Simulation summary

Within PBE+U, monoclinic Cr2S3O10 (P21/m, no. 11) is found to have a cell volume per atom of 14.6 Å^3/atom.

trigonal ordered MoS1.5Te0.5 (P3m1, no. 156) was studied in PBE+D3(BJ), where its ΔH_f equals -0.78 eV atom⁻¹.

A nanosheet of iron cobalt telluride (FeCoTe2) was studied in GGA-PBE (remark: doubtful), where its N(E) within ~0.2 eV of E_F equals 0.679 states/eV per atom.

Within GGA-PBEsol, orthorhombic scandium tantalate (ScTaO4) (Cmc21, no. 36) (remark: doubtful) is found to have a m_e* of 2.02 m₀.